First-principles data

Q: What does GGA-PBEsol give for a (112̄0)-oriented NiAg surface (P6̄m2) (4.0 Å film)?
A: The calculated bandgap is 0.00 eV.

Task: estimate the GGA-PBE result for TaNb₃ (Fm3̄m).
Answer: average volume per atom 18.1 A^3/atom